{"formula": "Sc4Hf4Bi3As", "sg": "I4mm", "xc": "PBEsol", "calculated E_gap [eV]": 0.00}
{"formula": "AuSn3Sb", "sg": "P1", "xc": "PBEsol", "cell parameter a [Å]": 6.501, "cell length b [Å]": 6.514, "c [Å]": 6.760}
{"formula": "(100) Ti6RhNi5 surface", "sg": "C2/m", "case": "t_film = 6.4 Å", "xc": "BEEF-vdW", "density of electronic states g(E) within roughly 0.2 eV on either side of the Fermi level [states/eV per atom]": 1.313}
{"formula": "Ta3Mo4", "case": "(001) film, about 11 Å thick ({100} on the underlying cubic axes), with Nb for the outermost Mo", "xc": "HSE06", "density of electronic states g(E) within roughly 0.2 eV on either side of the Fermi level [states/eV per atom]": 0.512}
{"formula": "Y4GeBiSe2", "sg": "P2/m", "case": "neutral Se interstitial, 32-atom cell, from the pure elements", "xc": "PBEsol", "energy of formation [eV]": 0.68}
{"formula": "ScPdNi4", "sg": "F-43m", "case": "neutral Ni-on-Pd antisite defect (NiPd), 24-atom supercell, elemental reference states", "xc": "r2SCAN+rVV10", "energy of formation [eV]": 0.90}
{"formula": "Sc2ZrN3", "sg": "P-3m1", "case": "(11-20) surface, 9.5 Å film", "xc": "HSE06", "remark": "doubtful: it includes the strain energy of another functional's geometry", "surface energy per unit area [J/m²]": 3.05}
{"formula": "Sc6Te2Se", "sg": "C2/m", "case": "neutral missing Sc atom (VSc) (next to 2 Se), 27-atom supercell, elemental reference states", "xc": "PET-OMat-S (machine-learned potential)", "energy of formation [eV]": 0.87}
{"formula": "Na", "sg": "Im-3m", "case": "(111) surface, 4.8 Å film", "xc": "HSE06", "remark": "doubtful", "density of electronic states g(E) within roughly 0.2 eV on either side of the Fermi level [states/eV per atom]": 0.499}
{"formula": "V11Ru", "sg": "Immm", "xc": "r2SCAN", "density of electronic states g(E) within roughly 0.4 eV on either side of the Fermi level [states/eV per atom]": 1.296}
{"formula": "Be12Au", "sg": "I4/mmm", "case": "neutral N interstitial, 52-atom cell", "xc": "HSE06", "density of electronic states g(E) within roughly 0.4 eV on either side of the Fermi level [states/eV per atom]": 0.165}
{"formula": "TiPtNiZn", "sg": "I-4m2", "case": "Ta substituting for Ti, 1 in 8", "xc": "r2SCAN", "energy of substitution [eV]": 1.10}